## neutral Y atom interacting with a neutral Te atom in vacuum, lowest-energy state found, ratio of the interatomic potential to the unscreened nuclear repulsion
scalar-relativistic r2SCAN results
remark: not checked against measurements
screening function at an interatomic distance of 2.4 Å: -0.000300

## non-crystalline Si4O5N2, one He atom, deepest energy well in a single cell, centered 2.94 Å from the closest atom of the undisturbed matrix, with a closest contact of 2.94 Å between He and O
rev-vdW-DF2 on r2SCAN+rVV10 geometries results
remark: not checked against measurements; a learned potential made the glass
solution energy E_sol (gas-phase reference, negative = bound): -0.06 eV

## tetragonal STO, missing Ti atom (VTi), charge -3, spin 1/2, about C1 symmetry, nucleus: Sr with 12 O at 2.44 to 2.97 Å, 2.44 Å from the atom with the most spin, mean of 2 alike
hybrid DFT (HSE06) results
remark: this charge is never the stable one; some of the distortion may be the host's own; the isotropic part lacks core polarization
⁸⁷Sr principal hyperfine coupling constant of smallest magnitude: 2.79 MHz
⁸⁷Sr hyperfine principal value A2 (ordered by magnitude): 3.50 MHz
⁸⁷Sr principal hyperfine coupling constant of largest magnitude: 3.71 MHz

## atomic Br on Mo(111)
detailed balance with unit sticking on optB88-vdW//rev-vdW-DF2 results
remark: the same calculation in rev-vdW-DF2 missed its lab check on binding energies
log10 of the desorption rate constant in s⁻¹ at 200 °C: -29.0
log10 of the desorption rate constant in s⁻¹ at 300 °C: -21.6
log10 of the desorption rate constant in s⁻¹ at 400 °C: -16.3

## gas-phase reaction CHCCHCHCHO → CHCHCCH + HCO
PBE0-D3(BJ) results
remark: not checked against measurements
enthalpy change for the reaction at 298 K: 414.4 kJ/mol
entropy change of the reaction at 298 K and 1 bar: 183 J/(mol K)

## (100) 180° DW in polar Pca21-phase HfO2, with the tetragonal pattern reversed and the polar layers in register, strained across the polar axis by +1.5% along a and 0% along b
DFT-PBEsol results
remark: not checked against measurements
domain wall formation energy per unit area: 288.5 mJ/m²
collective domain-wall motion barrier (one step, O crossing the cation plane): 30.2 mJ/m²
wall polarization change ΔP, with oxygen crossing the cation layer: 137.8 μC/cm²

## gas-phase reaction MoOCl4 + SiH3OH → Mo(OSiH3)(OH)Cl4, second reactant: a molecular model of a lone silanol, in its smallest model; surface modeled: silica
ωB97X-D3(BJ) results
product H-O distance for the bond that was broken: 4.10 Å
H-O Mayer BO (cleaved bond, product): 0.00
newly formed Mo–O bond distance in the product: 1.80 Å
Mayer bond order of the new Mo-O bond in the product: 1.16
newly formed H–O bond distance in the product: 0.97 Å
Mayer bond order of the new H-O bond in the product: 0.92

## Sc5Sn3 [P63/mcm, No. 193], r2SCAN-relaxed structure
DFT-PBEsol results
vF (Fermi-surface average): 1.93 ×10⁵ m/s

## rupture of the silicon–silicon bond in a Si(SiH3)F2-SiH3 cluster representing silicon by HF together with H3O⁺ in aqueous medium, 3 extra explicit H2O, [preassociated etchant] = 1 M, associative mechanism
DLPNO-CCSD(T)/CBS//B3LYP-D4 plus ωB97M-V/SMD solvation results
remark: this method missed its lab check
Gibbs energy of activation at 25 °C taken as the largest increase from the reactants or any preceding minimum: 119.3 kJ/mol
log10 k (Eyring, per bond, k in s⁻¹, 25 °C, 1 M preassociated etchant): -8.1

## aqueous cleavage of the Si-O bond of Si(OH)3-OSiH3 (a cluster model of SiO2) by water (helped by NH4⁺), associative pathway, 3 additional explicit waters, etchant concentration 1 mol/L
ωB97M-V/SMD//B3LYP-D4 results
remark: this method missed its lab check
complexation free energy at 25 °C (reactant complex minus separated reactants): 18.6 kJ/mol
Gibbs free energy of the first intermediate (adduct) relative to the separated reactants at 25 °C: 86.5 kJ/mol
ΔG(separated reactants → adduct Int2) at 25 °C: 80.5 kJ/mol
free energy of the product complex with respect to the isolated reactants at 25 °C: 35.4 kJ/mol

## gaseous MgF(NH2), name: amidofluoromagnesium
ωB97M-V without VV10//ωB97X-D3(BJ) results
molecular dipole moment: 2.05 D

## H-covered Ge(110) with one adatom bound to each topmost Ge, etch step (*Ge)(*GeH)2GeF + H2O(g) → (*Ge)(*GeH)GeF(OH) + *GeH2 (H2O breaking the Ge-Ge chain bond), in-plane cell area of 1.36 nm²
HSE06-D3(BJ)//r2SCAN+rVV10 with a ωB97M-V cluster correction results
remark: r2SCAN+rVV10 missed its lab check on barriers
activation energy from the adsorbed state: 2.12 eV
ΔETS vs. isolated reactants: 1.83 eV
reverse activation energy: 1.07 eV

## a-SiC:H with 42 at.% H (modeled as Si40C44H60), reaction Si-Si + H2 → Si-H + H-Si of one molecule with one Si-Si bond, at one representative 2.41 Å bond, attacked Si coordinated to 3 C and 1 Si, leaving Si coordinated to 3 C and 1 Si at 100°, 104° and 118° to that bond
r2SCAN on r2SCAN+rVV10 geometries results
remark: not checked against measurements; the glass is a bond-switching model; other bonds change too; the molecule is no longer intact at the start
pre-reaction complex (PRC) formation energy from the free gas molecule and the empty glass host: 1.89 eV

## amorphous Si3N4 with 4.3 NH2 and 4.3 NH per 100 Å² of surface, WCl5 adsorbed on a full inhibitor layer of acetic acid (bound by AcOH + NH2* → C2H3O2* + NH3; 4.3 per nm²), 1.16 nm² surface unit cell, gas-phase pressure of 10 Pa
transition-state theory on r2SCAN+rVV10 results
remark: not checked against measurements; one patch of a glass that a learned potential made; the slab has a lower form; with estimated vibrations
log10 θeq of the intact molecule at 400 °C, neglecting reactions: -6.3

## amorphous indium gallium zinc oxide with an atomic ratio of In:Ga:Zn = 2:2:1, In atom (bonded to 5 O at 2.07 to 2.27 Å), quenched structure 6, no defects
r2SCAN with semicore states results
remark: such values missed their lab check, which had only other elements; a learned potential made the glass
nuclear quadrupole interaction constant C_Q(¹¹⁵In): -183 MHz

## La2Rh7 [R-3m, No. 166], r2SCAN-relaxed structure
PBEsol + Boltzmann transport with a constant mean free path results
remark: the same calculation in r2SCAN missed its lab check; so anisotropic that a polycrystal's value can lie far from the mean
295 K Hall concentration (unsigned, from the mean Hall coefficient): 7.11 ×10²² cm⁻³
Hall-effect mobility at 295 K per nm of carrier mean free path: 0.639 cm2/V·s